Computed values

| compound | space group | case | method | remark | result |
|---|---|---|---|---|---|
| Cs2TaBr3ClI2 | Fmm2 | - | GGA-PBEsol | - | polycrystalline shear modulus in the Voigt-Reuss-Hill approximation 6.34 GPa; E_VRH 15.99 GPa; maximum zone-centre phonon frequency ω_max of the modelled cell 297.1 cm-1; enthalpy of mixing ΔH_mix from the I4/mmm end members Cs2TaCl4I2 and Cs2TaBr4I2 0.996 meV atom⁻¹; Poisson's ratio νH in the Hill approximation 0.262; polycrystalline P-wave velocity 1.976 km s⁻¹ |
| VNb2HfC4(100) surface | #139 | 6.6 Å thick film | GGA-PBEsol | - | density of states N(E) averaged over approximately EF ± 0.2 eV 0.398 states/eV per atom |
| Fe2Ba3O5Br2 | #199 | N_O center (4-fold site), 1 of 10 replaced | PBEsol+DMFT | not the ground state | long-time d-shell moment in the paramagnet (maximum over sites) 4.645 μ_B; max. d-shell μ_inst 4.678 μ_B |
| Zr3Fe2Ir | P4/mmm | (110) surface, 6.8 Å film | HSE | - | net magnetization 0.57 μ_B/atom |
| La3Si2CO9F3 | #38 | - | BEEF-vdW | doubtful: it includes the strain energy of another functional's geometry | enthalpy of mixing ΔH_mix from the P-62m end members LaCO3F and LaSiO3F 20.41 meV atom⁻¹ |
| In3P2As(100) surface | #31 | 10.5 Å thick film | rVV10 | - | ionization potential (IP) 5.16 eV |
| MnTi2Ba3O9 | #164 | - | AM05 | - | largest local magnetic moment (spin contribution) 2.632 μ_B |
| TiPdZnAl | F-43m | (110) surface, 10.9 Å film | r²SCAN+SOC | - | work function Φ 4.49 eV |